Calculated properties

formula & case & functional & remark & result \\
\hline
H migration along the hcp Ru (10$\bar{1}$2)[1$\bar{2}$10] symmetric tilt GB & - & RPBE & the same calculation in r2SCAN missed its lab check & migration barrier of the interstitial H (along [1-210]) 0.27 eV; migration barrier of the interstitial H (along [10-1-1]) 0.71 eV \\
H diffusion along the coincidence interface of Mo(110) with β-Si$_3$N$_4$(0001) & domain-matched at 15:2 surface unit cells, 19.5° twist, Si$_3$N$_4$ carrying strains of 3.6% and 1.5% & r2SCAN & this method missed its lab check; an idealized interface & migration barrier of the interstitial H (along [-111]) 1.17 eV; migration barrier of the interstitial H (along [1-12]) 0.87 eV \\